First-principles data

| compound | space group | system | method | remark | result |
|---|---|---|---|---|---|
| Co(0001) (clean surface) | - | F atom (in CF; bonded to C) of reacted CF2 (split into CF (on Co) and F (on Co)), θ = 1.19 nm⁻² | r2SCAN+rVV10 | other products may be lower | interatomic distance between bonded F and C atoms 1.32 Å; height relative to the topmost heavy atom of the surface before adsorption 2.6 Å |
| distorted form of the adsorbate-free c-TaN(100) surface | - | F atom (bonded to C; one of 2 alike) of intact adsorbed CHF3, θ = 0.65 nm⁻² | r2SCAN+rVV10 | the thin slab distorts; the surface is metastable, as it has a lower form | interatomic distance between bonded F and C atoms 1.32 Å; height relative to the topmost heavy atom of the surface before adsorption 3.9 Å |
| 4H-SiC | P63mc, no. 186 | complex formed by the fluorine interstitial and beryllium on the silicon site (F_{i}–Be_{Si}), 4H polytype, charge state 0, point group Cs | PBEsol at r2SCAN's lattice | - | fluorine–carbon bond distance in the defect center 1.485 Å; beryllium–fluorine bond distance in the defect center 1.535 Å |